CsClO2 (Cmcm) / r²SCAN + SOC / valence-band spin splitting 0.00 meV / α (VB spin splitting) 0.00 eV Å / conduction-band spin splitting Δ_c 0.00 meV / spin-splitting strength α in the conduction band 0.00 eV Å
K3BiZn2O6 (C2/m) / DFT-HSE06 / calculated band gap 2.90 eV
Pu3SeI7 (P3m1) / r²SCAN+rVV10 / mean atomic volume 42.0 Å^3/atom
BaZrPt (P4/nmm, tetragonal) / DFT-r2SCAN / mean atomic volume 28.8 Å^3/atom
Na₃CrN₃ (Cmc2₁, orthorhombic) / r²SCAN shifted to the HSE06 gap / refractive index at 589 nm for light polarized along a 2.72 / index of refraction along b at a wavelength of 589 nm 2.87 / n (E ∥ c, λ = 589 nm) 3.53
Sr₃GaAlSn₂ (Imm2, orthorhombic) / DFT-r2SCAN / visible light transmittance of a 10 nm film 25 % / hyperbolic bandwidth 0.46 eV / mean ε2 over 800–2500 nm (interband only, no Drude term) 7.9
La5Ir3 (P4/ncc) / DFT-r2SCAN / E_f -0.73 eV atom⁻¹
CaInUCl₆ (P3̄1c, trigonal) / r²SCAN+U / on-site magnetic moment m_U 2.72 Bohr magnetons
C₇H₁₉Cl₂CuN₃ (P1̄, triclinic) / r²SCAN+rVV10 / n(C 2p) per atom summed over filled states 3.0 / DOS-weighted average of E − E_VBM over occupied C 2p states -5.61 eV / n(Cl 3p) per atom summed over filled states 5.7 / DOS-weighted average of E − E_VBM over occupied Cl 3p states -1.75 eV
ordered BaIn₁.₅Ga₀.₅ (Cm, monoclinic) / DFT-r2SCAN / interband contribution to ε_2 at 0.5 eV 29 / interband contribution to ε_2 at 0.75 eV 22 / interband contribution to ε_2 at 1 eV 21 / interband contribution to ε_2 at 1.25 eV 30 / interband contribution to ε_2 at 1.5 eV 28 / interband contribution to ε_2 at 2 eV 31
Y₄BiSb₂As (P2/m, monoclinic) / r²SCAN+rVV10 / avg. Bader vol. (Y) 16.7 Å^3 / avg. Bader vol. (Bi) 42.1 Å^3 / avg. Bader vol. (Sb) 41.8 Å^3 / avg. Bader vol. (As) 36.7 Å^3
fcc Rb / DFT-r2SCAN / unscreened free-carrier plasma energy ħω_p 3.82 eV / lowest bulk plasmon energy 3.40 eV / threshold photon energy ħω_ib for interband absorption 17.38 eV / photon-energy span of the clear window above the plasmon 13.98 eV / quasi-static Q_LSPR (−ε_1/ε_2) at 633 nm 5.9 / solar energy absorption of an opaque layer 17 %; vs observed: Rb (Im-3m): plasma energy = 3.65 eV (from optical plasma edge, core polarisation neglected)
InSiP₃ (Pnma, orthorhombic) / DFT-r2SCAN / second-order elastic constant C44 44.8 GPa / second-order elastic constant C55 46.7 GPa / second-order elastic constant C66 45.1 GPa
Hf₂Pt₂InBi (I4̄2d, tetragonal) / DFT-r2SCAN / bulk modulus K 139 GPa
C₂₀H₂₆N₁₀O₁₄ (P1̄, triclinic) / r²SCAN+rVV10 / calculated smallest valence-to-conduction band separation at the same k-point 2.18 eV
C20H22Br2N2O2 (P-1) / r²SCAN+rVV10 / E_f -0.18 eV atom⁻¹
CsKReF₆ (P3̄1c, trigonal) / DFT-r2SCAN / d_NN(Re–F) 1.96 Å / d_NN(K–F) 2.65 Å / d_NN(Cs–F) 3.01 Å
Sr2YWO6 (C2/m) / r²SCAN+U / mean atomic volume 14.0 Å^3/atom
CdInPuBr₆ (P3̄1c, trigonal) / r²SCAN+U / energy above the convex hull 21 meV/atom / density 4.79 g/cm³
HoCr₆Ge₆ (Amm2, orthorhombic) / DFT-r2SCAN / mean Bader charge on holmium atoms 1.55 e / mean Bader charge on chromium atoms 0.50 e / mean Bader charge on germanium atoms -0.76 e
Sr2ZnRuO5 (Cmc21) / DFT-r2SCAN / avg. Bader vol. (Sr) 15.6 Å^3 / avg. Bader vol. (Zn) 10.4 Å^3 / avg. Bader vol. (Ru) 11.7 Å^3 / avg. Bader vol. (O) 12.9 Å^3
Na₃OsO₄(OH)₂ (P2₁/m, monoclinic) / DFT-r2SCAN / m_h* (∥ b) 19 m0 / m_h* (14° from c) 25 m0
Au₈Zn₂Ga (C2/m, monoclinic) / DFT-r2SCAN / small-sphere absorption in water over the 400–700 nm range 20 μm²/μm³ / small-sphere absorption in water over the 700–1350 nm range 2.6 μm²/μm³
K4Mn3Cl10 (I4/mmm) / r²SCAN+U+rVV10 / electron effective mass in the ab plane 1.2 m0
SrAuIn₂ (P2₁/m, monoclinic) / DFT-r2SCAN / avg. Bader vol. (Sr) 21.5 Å^3 / avg. Bader vol. (Au) 28.8 Å^3 / avg. Bader vol. (In) 30.1 Å^3
La5Ag (P4/mmm) / DFT-r2SCAN / plasma energy 2.85 eV / r.m.s. Fermi speed 2.87 ×10⁵ m/s / bulk resistivity × electron mean free path 18.8 ×10⁻¹⁶ Ω m² / ħω_p,min 2.15 eV / ω_p,max 3.15 eV / ρ × λ (best axis) 16.1 ×10⁻¹⁶ Ω m²
C14H12F2N2O3 (P-1) / r²SCAN+rVV10 / mean Bader charge on carbon atoms 0.36 e / mean Bader charge on hydrogen atoms 0.23 e / mean Bader charge on oxygen atoms -1.25 e / mean Bader charge on nitrogen atoms -1.29 e / mean Bader charge on fluorine atoms -0.69 e
MgPd₂CuH (P4/mmm, tetragonal) / DFT-r2SCAN / Pd quadrupolar coupling constant C_Q (absolute value) 65.7 MHz / highest-frequency Pd NQR line 19.7 MHz / EFG V_zz (Cu) 0.47 ×10²¹ V/m² / Cu-site field-gradient asymmetry parameter 0.00 / Cu quadrupolar coupling constant C_Q (absolute value) 2.49 MHz / highest-frequency Cu NQR line 1.25 MHz
BaAuScTe₃ (Pnma, orthorhombic) / r²SCAN+rVV10 / VB1–VB2 splitting 0.10 eV
monoclinic CsHSO₄ / DFT-r2SCAN / energy above the convex hull 0.0 meV/atom / cohesive energy E_c 4.15 eV atom⁻¹ / density 3.32 g/cm³; vs observed: density = 3.352 g/cm³ (289 K)
HfSe₂S (P2₁/m, monoclinic) / DFT-HSE06 / calculated band gap 1.07 eV
Ca2Ag4Zn3Ga (P-4m2) / DFT-r2SCAN / reflectance at 450 nm 76 % / reflectance at 550 nm 83 % / reflectance at 633 nm 84 % / reflectance at 650 nm 84 %